Simulation summary

compound, space group, theory, remark, result, experiment
BaO, P4/nmm, r2SCAN, -, formation energy -2.48 eV per atom, BaO (Fm-3m): formation enthalpy -132.3 kcal/mol (298 K)
W2ReN3, No. 123, r2SCAN, -, bulk modulus 382 GPa, -
CsCl-type ScCd, -, derived from the RPA on formation and cohesion (on PBEsol's orbitals), -, formation energy of a compound per Cd atom by the RPA -0.67 eV, -
LuAgSn, No. 189, r2SCAN, -, formation energy -0.53 eV per atom, -
Sr2PN3, No. 8, HSE06, -, formation energy -1.01 eV per atom, -
fluorite europium(II) fluoride, -, PBEsol, -, "energy to lift an f electron into the empty bands, in the Hubbard-I limit 2.9 eV", -
Pb2Fe3O6Cl, No. 2, r2SCAN+U, -, volume 16.7 Å³ per atom, -
Si2OBr6, No. 102, HSE06, -, calculated least direct gap 5.66 eV, -
MnTa3S6, No. 182, r2SCAN+rVV10, -, magnetic moment 0.43 μB per atom, -
lead phosphate (Pb3(PO4)2), No. 15, r2SCAN, -, magnetic moment 0.00 μB per atom, -
Np3Pt2Ga9, No. 71, r2SCAN, -, calculated band gap 0.00 eV, -
EuHfO3, No. 74, r2SCAN, the magnetic order is undecided, largest atomic moment 6.72 μB; magnetisation 1.20 T; lead of parallel spins over the best other order 1 meV per magnetic atom, -
PbTcI2Cl4, P-1, r2SCAN+rVV10, -, density 4.86 g/cm³; cohesive energy 3.12 eV/atom, -
Mn3Fe4Co, No. 129, r2SCAN, the magnetic order is undecided, largest atomic moment 3.80 μB; magnetisation 0.00 T; size of the spin polarisation at Fermi level 0.0 %; lead of parallel spins over the best other order -89 meV per magnetic atom, -
C5H8O4Se3, No. 1, r2SCAN+D3, -, volume 12.7 Å³ per atom, -
MgZn2W3O12, R3m, PBE, -, volume 26.6 Å³ per atom, -
Ce2NiGe6, No. 12, r2SCAN, -, formation energy -0.57 eV per atom, -
Li2Pb2O5, No. 11, PBE, -, density 6.73 g/cm³; energy above competing phases 16 meV/atom; cohesive energy 3.94 eV/atom, -
KBBF (KBe2(BO3)F2), No. 167, r2SCAN+rVV10, -, density 2.54 g/cm³; energy above competing phases -22 meV/atom; cohesive energy 5.89 eV/atom, KBe2(BO3)F2 (R32): density 2.4 g/cm³ (single crystal)
CsLa2BiO6, No. 216, r2SCAN, -, volume 17.1 Å³ per atom, -
Dy2MgSn2, P4/mbm, PBE, 4f moments left out, magnetic moment 0.00 μB per atom, -
GdCo2Ni3, No. 191, r2SCAN, -, largest atomic moment 7.17 μB; magnetisation 0.39 T; size of the spin polarisation at Fermi level 79 %; lead of parallel spins over the best other order -27 meV per magnetic atom, -
orthorhombic terbium manganite, -, HSE06, 4f levels left out, narrowing of the HSE06 gap on aligning the spins 0.79 eV; HSE06 gap with parallel spins 1.89 eV, -
manganese(II) bromide (MnBr2), No. 2, r2SCAN+rVV10, -, bipolar splitting 0.00 eV, -